In2AlP3 (space group Cm) | hybrid DFT (HSE06) | lattice constant a 7.041 Å | cell parameter along the b axis 12.20 Å | cell length c 7.044 Å | volumetric mass density 4.069 g/cm³ | mean nearest-neighbour distance 2.438 Å | β (conventional cell) 109.4 deg
monoclinic Sc2InN3 (space group P2/m, #10), substitutional Ge on the In site (GeIn), 1 in 4 | DFT (r2SCAN) | lattice constant a 5.574 Å | cell parameter along the b axis 3.197 Å | cell length c 7.830 Å | average of the 6 shortest interatomic distances from the doping site 2.205 Å | per-atom volume change ΔV/V0 -1.552 %
tetragonal Bi2MoO6 (space group P4_2/mnm, #136), substitutional vanadium on the Mo site, 1 in 4 | DFT (r2SCAN) | lattice constant a 5.019 Å | cell length c 10.17 Å | average of the 6 shortest interatomic distances from the doping site 1.910 Å | per-atom volume change ΔV/V0 -1.667 %
triclinic Ta5CrC6 (space group P-1, #2) | DFT (r2SCAN) | lattice constant a 3.143 Å | cell parameter along the b axis 6.246 Å | cell length c 6.999 Å
Ti3Ni (space group Pm-3n), Zn substituting for Ni, 1 in 8 | DFT (r2SCAN) | lattice constant a 4.932 Å | average of the 12 shortest interatomic distances from the doping site 2.802 Å | per-atom volume change ΔV/V0 0.928 %
tetragonal LaMnRuP2 (space group I-4m2, #119) | DFT-PBEsol | lattice constant a 3.994 Å | cell length c 10.13 Å | volumetric mass density 7.337 g/cm³ | mean nearest-neighbour distance 2.452 Å | shortest interatomic distance d_min 2.272 Å
cubic CaAgZn4 (space group F-43m, #216) | DFT (r2SCAN) | lattice constant a 7.420 Å
L12-ordered CrPt3, substitutional Cu on the Pt site (CuPt), 1 in 24 | DFT (r2SCAN) | lattice constant a 3.886 Å | average of the 12 shortest interatomic distances from the doping site 2.715 Å | per-atom volume change ΔV/V0 -0.618 %
tetragonal V3Cr5 (space group P4/mmm, #123) | DFT (r2SCAN) | lattice constant a 2.873 Å | cell length c 11.56 Å
orthorhombic HgZnSn2Sb4 (space group Ama2, #40) | DFT (r2SCAN) | lattice constant a 9.079 Å | cell parameter along the b axis 9.087 Å | cell length c 12.94 Å | volumetric mass density 6.161 g/cm³ | mean nearest-neighbour distance 2.706 Å | mean separation ⟨d⟩ between mercury and its 4 closest neighbors 2.770 Å
orthorhombic VMo11 (space group Immm, #71) | DFT (r2SCAN) | lattice constant a 4.437 Å | cell parameter along the b axis 6.271 Å | cell length c 13.31 Å | volumetric mass density 9.921 g/cm³ | mean nearest-neighbour distance 2.705 Å | shortest interatomic distance d_min 2.697 Å
Nb4N5 (space group I4/m), Na substituting for Nb, 6.25% Na | DFT (r2SCAN) | lattice constant a 6.910 Å | cell length c 4.279 Å | average of the 6 shortest interatomic distances from the doping site 2.259 Å | per-atom volume change ΔV/V0 0.862 %
tetragonal Fe6PtPdNi4 (space group P4mm, #99) | DFT-PBEsol | lattice constant a 2.565 Å | cell length c 21.33 Å
cubic Ba2CuPoO6 (space group Fm-3m, #225) | DFT (r2SCAN) | lattice constant a 8.260 Å
chalcopyrite CuAlS2 (space group I-42d), V substituting for Cu, 1 in 10 | hybrid DFT (HSE06) | lattice constant a 5.381 Å | cell length c 10.42 Å | average of the 4 shortest interatomic distances from the doping site 2.445 Å | per-atom volume change ΔV/V0 0.969 %
tetragonal Ba2Au4AgGa3 (space group P-4m2, #115), substitutional Li on the Ga site (LiGa) (4-fold site), 1 in 12 | DFT (r2SCAN) | lattice constant a 4.709 Å | cell length c 10.55 Å | average of the 4 shortest interatomic distances from the doping site 2.938 Å | per-atom volume change ΔV/V0 0.382 %
monoclinic SiC (space group C2, #5) | DFT (r2SCAN) | lattice constant a 4.276 Å | cell parameter along the b axis 14.02 Å | cell length c 2.948 Å
tetragonal SnGe15 (space group P-42m, #111), substitutional In on the Ge site (InGe) (site 1 of 6), 6.67% In | DFT (r2SCAN) | lattice constant a 5.753 Å | cell length c 11.73 Å | average of the 4 shortest interatomic distances from the doping site 2.637 Å | per-atom volume change ΔV/V0 2.930 %
Zr3O (space group P6322), Zn substituting for Zr, 1 in 18 | DFT (r2SCAN) | lattice constant a 5.646 Å | cell length c 5.186 Å | average of the 2 shortest interatomic distances from the doping site 2.694 Å | per-atom volume change ΔV/V0 -0.658 %
rhombohedral CdGaAsS (space group R3m, #160) | hybrid DFT (HSE06) | lattice constant a 4.062 Å | cell length c 20.22 Å | volumetric mass density 4.984 g/cm³ | mean nearest-neighbour distance 2.424 Å | shortest interatomic distance d_min 2.335 Å
BaPd2PAs (space group I4/mmm) | DFT (r2SCAN) | lattice constant a 4.482 Å | cell length c 20.46 Å
cubic ScZrRuFe (space group F-43m, #216) | DFT-PBEsol | lattice constant a 6.301 Å | volumetric mass density 7.780 g/cm³ | mean nearest-neighbour distance 2.729 Å | shortest interatomic distance d_min 2.729 Å
rhombohedral Ti2CGe (space group R-3m, #166) | DFT (r2SCAN) | lattice constant a 3.093 Å | cell length c 19.44 Å
monoclinic Pt7SbS8 (space group C2, #5), close pair | DFT (r2SCAN) | lattice constant a 13.51 Å | cell parameter along the b axis 13.05 Å | cell length c 9.433 Å | minimum distance between the two antimony atoms 3.151 Å